[a mean-field microkinetic model on r²SCAN+rVV10//rev-vdW-DF2 (worse than guessing on published processes)] Ni thermal ALD on Ni(111) with Ni(CH₂CHCH₂)₂ as the precursor and O₃ as the co-reactant, doses: 10 Pa for 2 s then 100 Pa for 10 s, with 5 s purges (remark: this model missed its lab check; the growth of metal is probably false, as such processes give oxides; the model has no sink for the precursor's carbon, so any that stays limits growth; saturation is unsure, as dense layers rebuild the surface; self-limited growth): net Ni growth per cycle (300 °C) = 2.6 atoms/nm²